DFT results

Compound	Symmetry	Case	Theory	Result
Ti3Ni3Al2	Pm	uniaxial strain ε = -1% along [001]	PBEsol	longest distance from Ti to its first shell of neighbours 3.113 Å; mean transverse strain 0.279 %
barium titanate	Amm2	-	PBEsol	longest distance from Ti to its first shell of neighbours 2.166 Å
NbTi3O8	C2/m	(001) biaxial strain, ε = -2%	PBEsol	longest distance from Ti to its first shell of neighbours 1.995 Å; strain normal to the (001) plane 2.496 %
HfTiTa2Si8	Pm	(001) biaxial strain, ε = -1.2%	r2SCAN	longest distance from Ti to its first shell of neighbours 2.848 Å; strain normal to the (001) plane 1.092 %